Computed values

Au2 Cu1 [I4/mmm]
functional: r²SCAN
nearest neighbours (Cu–Au): 2.68 Å

Ce2 Na3 Se6 Zr1 [C2/m]
functional: r2SCAN+rVV10
nearest neighbours (Zr–Se): 2.74 Å
nearest neighbours (Na–Se): 2.93 Å
nearest neighbours (Ce–Se): 2.94 Å